First-principles data

## PaBr3 (P-1, triclinic)
DFT-HSE06 results
calculated min. direct gap: 1.06 eV

## Ba2N2Se (C2/c)
DFT-HSE06 results
calculated min. direct gap: 1.48 eV

## AgInGa2Br8 (P-3, trigonal)
r2SCAN+rVV10 results
calculated min. direct gap: 3.00 eV

## GdB6O9(OH)3 (R3c)
DFT-r2SCAN results
calculated min. direct gap: 5.32 eV

## La2Te3 (Pnma, orthorhombic)
DFT-HSE06 results
calculated min. direct gap: 0.55 eV
calculated band gap including spin-orbit coupling: 0.37 eV
calculated smallest same-k valence-to-conduction gap with SOC: 0.37 eV
measured: La2Te3 (I-43d): band gap 1.4 eV

## YCuO3 (Pbcm, orthorhombic)
DFT-HSE06 results
calculated min. direct gap: 2.86 eV
calculated band gap including spin-orbit coupling: 2.53 eV

## Rb3AuGe4 (Pmmn, orthorhombic)
DFT-HSE06 results
calculated min. direct gap: 1.50 eV
calculated band gap including spin-orbit coupling: 1.23 eV
calculated smallest same-k valence-to-conduction gap with SOC: 1.44 eV

## K2NbBr6 (I4/mmm)
DFT-HSE06 results
calculated min. direct gap: 1.24 eV

## CsMnSbCl6 (P312, trigonal)
DFT-HSE06 results
calculated min. direct gap: 4.33 eV
calculated band gap including spin-orbit coupling: 4.02 eV

## KZrPS5 (C2/m, monoclinic)
DFT-HSE06 results
calculated min. direct gap: 2.84 eV
calculated band gap including spin-orbit coupling: 2.68 eV

## CsCeF5 (P21/c)
DFT-HSE06 results
calculated min. direct gap: 4.53 eV
calculated band gap including spin-orbit coupling: 4.39 eV

## C14H13F3O5 (P-1)
DFT-HSE06 results
calculated min. direct gap: 4.96 eV
calculated band gap including spin-orbit coupling: 4.94 eV

## Cs2TlSb (P21/m)
DFT-HSE06 results
calculated min. direct gap: 0.88 eV
calculated band gap including spin-orbit coupling: 0.77 eV
calculated smallest same-k valence-to-conduction gap with SOC: 0.80 eV

## Na3Li2AlSi2O8 (Cmce, orthorhombic)
DFT-HSE06 results
calculated min. direct gap: 5.98 eV
calculated band gap including spin-orbit coupling: 5.98 eV

## Ca2Mg3H10 (C2/m, monoclinic)
DFT-HSE06 results
calculated min. direct gap: 3.69 eV
calculated band gap including spin-orbit coupling: 3.50 eV

## C19H19FeN (P2_1, monoclinic)
DFT-HSE06 results
calculated min. direct gap: 4.51 eV
calculated band gap including spin-orbit coupling: 4.46 eV

## AgGeF6 (C2/m, monoclinic)
DFT-HSE06 results
calculated min. direct gap: 2.55 eV

## NbRhS4 (Pmn2_1, orthorhombic)
DFT-HSE06 results
calculated min. direct gap: 0.85 eV
calculated band gap including spin-orbit coupling: 0.84 eV

## CrTa2O5N (Cm, monoclinic)
DFT-HSE06 results
calculated min. direct gap: 3.21 eV
calculated band gap including spin-orbit coupling: 3.21 eV

## BiCuO2 (P6_3/mmc, hexagonal)
DFT-HSE06 results
calculated min. direct gap: 2.64 eV
calculated band gap including spin-orbit coupling: 1.06 eV
calculated smallest same-k valence-to-conduction gap with SOC: 2.37 eV

## RbCaMnCl6 (C2, monoclinic)
DFT-HSE06 results
calculated min. direct gap: 1.96 eV

## C22H28N2O2S2 (C2, monoclinic)
DFT-HSE06 results
calculated min. direct gap: 4.35 eV
calculated band gap including spin-orbit coupling: 4.22 eV

## Rb2Al2As2O7 (P-3m1, trigonal)
DFT-r2SCAN results
calculated min. direct gap: 4.84 eV

## Nd(HF)(BF4)2F (P2_1/m, monoclinic)
DFT-HSE06 results
remark: 4f levels left out
calculated min. direct gap: 10.07 eV